First-principles data

With PET-OMAD-S (machine-learned potential), we obtain for HfZrN₂ in P-6m2 (remark: without LO-TO splitting) a highest-frequency Γ mode without LO–TO splitting of 636 cm-1.
With PET-OMAD-S (machine-learned potential), we obtain for In4AlP5 in I-4 (remark: without LO-TO splitting) a highest-frequency Γ mode without LO–TO splitting of 402 cm-1.
With MACE-MPA-0 (machine-learned potential), we obtain for ScInN2 in C2/m (remark: without LO-TO splitting) a highest-frequency Γ mode without LO–TO splitting of 541 cm-1.
Calculations on Hg2AsI in R3m with PET-MAD-S 1.6 (machine-learned potential) (remark: without LO-TO splitting) yield a highest-frequency Γ mode without LO–TO splitting of 198 cm-1.
With GGA-PBEsol, we obtain for HfWN2 in P-6m2 (remark: without LO-TO splitting) a highest-frequency Γ mode without LO–TO splitting of 586 cm-1.
With EAM (force field), we obtain for W2Ag in Fmmm (remark: without LO-TO splitting) a highest-frequency Γ mode without LO–TO splitting of 200 cm-1.
Calculations on Ta₂WRu in P4/mmm with MACE-MPA-0 (machine-learned potential) (remark: without LO-TO splitting) yield a highest-frequency Γ mode without LO–TO splitting of 195 cm-1.
Calculations on AuAg₆ in R-3 with GGA-PBEsol (remark: without LO-TO splitting) yield a highest-frequency Γ mode without LO–TO splitting of 163 cm-1.
Calculations on Ga₆TeSe₃S₂ in Cm with PET-MAD-S 1.6+D3(BJ) (machine-learned potential) (remark: without LO-TO splitting) yield a highest-frequency Γ mode without LO–TO splitting of 325 cm-1.
Calculations on CaMgGe₂Si₂ in R3m with PET-OMat-S (machine-learned potential) (remark: without LO-TO splitting) yield a highest-frequency Γ mode without LO–TO splitting of 398 cm-1.
Calculations on Bi₂Te₂S in R-3m with PBE+D3(BJ) (remark: without LO-TO splitting) yield a highest-frequency Γ mode without LO–TO splitting of 192 cm-1.
With SevenNet-0 (machine-learned potential), we obtain for ScV₄N₅ in P4/mmm (remark: without LO-TO splitting) a highest-frequency Γ mode without LO–TO splitting of 633 cm-1.